{"compound": "Cd1 Cu2 O6 Sn3", "space_group": "P4mm", "method": "r2SCAN+rVV10", "density of states within about 0.4 eV of the Fermi level [states/eV per atom]": 0.242, "spin polarisation near the Fermi level [%]": -7.23}
{"compound": "Ag1 Br6 Cs1 In1 Rb1", "space_group": "F-43m", "method": "PBEsol", "lattice constant a [Å]": 10.88, "density [g/cm³]": 4.740, "mean distance to the nearest neighbour [Å]": 2.928}
{"compound": "TaVS5", "space_group": "I4mm", "system": "at 1 GPa", "method": "PBE", "volume [Å³/atom]": 31.4}
{"compound": "CuAlSiSe4", "space_group": "I-4", "system": "+3% biaxial strain in the (001) plane, other dimensions held", "method": "PBE", "energy relative to the unstrained cell [meV/atom]": 10.92, "mean in-plane stress, positive in tension [GPa]": 2.304}